DFT results

Rh4 Si5 (space group P2₁/m), Sb at infinite dilution; r²SCAN (remark: it replaces Si); ΔH_soln (at solute saturation) 1.01 eV; relaxation volume ΔV_rel 9.7 Å³ per solute atom
Ni2 Zn20 Zr1 (space group Fd-3m), Si at infinite dilution; r²SCAN (remark: it replaces Zn); ΔH_soln (at solute saturation) 0.38 eV; relaxation volume ΔV_rel -0.6 Å³ per solute atom
η-Mn3N2 (space group I4/mmm), dilute Si solute; r²SCAN (remark: it replaces Mn); ΔH_soln (at solute saturation) 2.32 eV; relaxation volume ΔV_rel -0.7 Å³ per solute atom
B20 CoSi (space group P2₁3), P at infinite dilution; r²SCAN (remark: it replaces Si); ΔH_soln (at solute saturation) 0.69 eV; relaxation volume ΔV_rel -0.5 Å³ per solute atom
TiTaC2 (space group P4/mmm), dilute Al solute; r²SCAN (remark: it replaces Ti); ΔH_soln (at solute saturation) 1.02 eV; relaxation volume ΔV_rel -0.8 Å³ per solute atom
Nb₄AlC₃ MAX phase, S at infinite dilution; r²SCAN (remark: it replaces C); ΔH_soln (at solute saturation) 2.17 eV; relaxation volume ΔV_rel 10.9 Å³ per solute atom
L12 Mn3Ge (space group Pm-3m), dilute Y solute; r²SCAN (remark: it replaces Mn); ΔH_soln (at solute saturation) 2.81 eV; relaxation volume ΔV_rel 23.8 Å³ per solute atom; magnetic moment m of the solute 0.1 μ_B
D019 WCo3 (space group P63/mmc), dilute Si solute; r²SCAN (remark: it replaces Co); ΔH_soln (at solute saturation) 0.44 eV; relaxation volume ΔV_rel 0.5 Å³ per solute atom
Ir1 O2 (space group P4₂/mnm), dilute scandium dopant on an iridium site; r²SCAN; ΔH_soln (at solute saturation) 0.65 eV; relaxation volume ΔV_rel 3.5 Å³ per solute atom
NiPtSi2 (space group P21/m), dilute B solute on Si's site; r²SCAN; ΔH_soln (at solute saturation) 1.09 eV; relaxation volume ΔV_rel -6.6 Å³ per solute atom
In2 Pd1 Yb1 (space group Cmcm), Ni at infinite dilution; r²SCAN (remark: it replaces Pd); ΔH_soln (at solute saturation) 0.02 eV; relaxation volume ΔV_rel -5.9 Å³ per solute atom
Rh3 Y7 (space group P6₃mc), Fe at infinite dilution; r²SCAN (remark: it replaces Rh); ΔH_soln (at solute saturation) 0.90 eV; relaxation volume ΔV_rel 0.2 Å³ per solute atom; magnetic moment m of the solute -2.4 μ_B